Calculated properties

| formula | symmetry | functional | formation energy [eV per atom] |
|---|---|---|---|
| ordered CsYCdTe0.5Se2.5 | Amm2, #38 | PET-OMat-S+D3(BJ) (machine-learned potential) | -1.3 |